formula; case; method; remark; log₁₀ of the uptake-rate ratio of TiN(100) to Si3N4 at 250 °C; log₁₀ of the uptake-rate ratio of TiN(100) to Si3N4 at 350 °C
clean (100) face of TiN versus amorphous Si3N4 carrying 4.3 NH2 and 4.3 NH groups per square nanometer; "initial uptake of (2,4-dimethylpentadienyl)(ethylcyclopentadienyl)ruthenium after the inhibitor acetylacetone (enol) (100 Pa; a layer with a one-molecule gap in each cell wherever it stays), P_prec = 10 Pa"; transition-state theory on r2SCAN+rVV10 (no better than guessing on published processes); "this method missed its lab check on sticking probabilities; first steps on ideal surfaces, not a film's selectivity; one patch of a glass that a learned potential made; the slab has a lower form; this approach missed its lab check on selectivity; uptake on Si3N4 may be too low; uptake on TiN(100) may be too low"; -33.3; -29.0